DFT results

crystal  symmetry  case  theory  remark  calculated band gap [eV]
Ta3Ru4Al  P4/mmm, no. 123  (110) face, 8.6 Å thin film  DFT-HSE06  -  0.00
Ni2Rh2Pd  Immm  -  HSEsol  -  0.00
Hf2NiCu3Al2  P3m1, no. 156  (11-20) face, 10.4 Å thin film  DFT-HSE06  -  0.00
TiVS4  I4_1md, no. 109  -  DFT-r2SCAN  -  0.00
Pb3Sn2Se5  R-3m, no. 166  -  HSE12  -  0.44
HfTi2C2  R-3m, no. 166  (11-20) face, 6.3 Å thin film  DFT-HSE06  -  0.00
NbTi2Mo2S10  Cm, no. 8  -  r2SCAN+D3(BJ)-ATM  -  0.00
Ti3IrCo2  P-3m1  (10-10) surface, 3.7 Å film  DFT-r2SCAN  doubtful  0.00
Cu2HgSiSe2Te2  Fmm2, no. 42  -  MS0  doubtful: the gap is so narrow that the bands may be crossed or inverted  0.13
Cd2HgMg2S4Se  Imm2, no. 44  -  DFT-r2SCAN  doubtful  0.00
MgIr2  P63/mmc  (10-10) surface, 13.4 Å film  DFT-PBEsol  -  0.00
Zr4FeAg  P4/mcc, no. 124  (110) face, 9.2 Å thin film  DFT-PBEsol  -  0.00
MgZn4S4Te  R3m, no. 160  (11-20) face, 3.9 Å thin film  OFR2  -  3.03
HfAuZn4  P6/mmm  (11-20) surface, 8.6 Å film  DFT-HSE06  -  0.00
Ca2WO5  C2  (001) surface, 21.5 Å film  DFT-PBEsol  -  3.31
WCrO4  Cmmm  (010) surface, 13.4 Å film  HSE03  not the ground state  0.00
Ag2SeO4  Fddd  (001) surface, 15.7 Å film  DFT-PBEsol  -  0.45
SrRuIrGa2  I-4m2, no. 119  (100) face, 10.6 Å thin film  HSE03  -  0.00
Ti5Fe4Ga  P4/mmm, no. 123  (101) face, 11.5 Å thin film  DFT-PBEsol  -  0.00
NaAg5As2S8  Pm, no. 6  -  DFT-HSE06  -  1.80
Sr4ZnIn  -  slab model of the (110) surface, thickness: approx. 8 Å  DFT-HSE06  -  0.00
Li8Rh4Al3Ga  P-43m  -  SCAN+rVV10  -  0.00
CaLa2P  R-3m, no. 166  -  HISS+SOC  -  0.00
pyrochlore In2Si2O7  -  -  DFT-HSE06  -  3.70
VCo2Si3  R3m, no. 160  -  DFT-HSE06  -  0.00
Cu5AgAl9  C2, no. 5  -  DFT-PBEsol  -  0.00
Al2B4N5P  R3, no. 146  2D form, 1L nanosheet  HSE12s  -  2.99
Ti3VC2P2  P3m1  (11-20) surface, 6.2 Å film  WC  -  0.00
BaPdGa  P2_13, no. 198  (110) face, 9.6 Å thin film  DFT-HSE06  -  0.00
Ca2CuFeO3S  P4/nmm  (100) surface, 9.4 Å film  HISS  doubtful: the run may have ended in a false, metastable or unconverged electronic or spin state  0.00
Al4SnSiTe2  I-4  -  DFT-HSE06  -  1.56
Y2ZrAs3  I4/mmm  (110) surface, 5.6 Å film  HSEsol  -  0.00